Simulation summary

Ba2SrWS6 (C2/m) by PET-MAD-S 1.6 (machine-learned potential) → lowest optical phonon at the zone centre (negative if imaginary) 36.12 cm⁻¹
Zn4PbGeO8 (C2/m) by SevenNet-l3i5+D3(BJ) (machine-learned potential) → lowest optical phonon at the zone centre (negative if imaginary) 52.68 cm⁻¹
Al₅InP₆ (C222) by GFN1-xTB (tight binding) → lowest optical phonon at the zone centre (negative if imaginary) 77.85 cm⁻¹
NbLa₂LiO₆ (P2₁/c) by SevenNet-0 (machine-learned potential) → lowest optical phonon at the zone centre (negative if imaginary) 60.21 cm⁻¹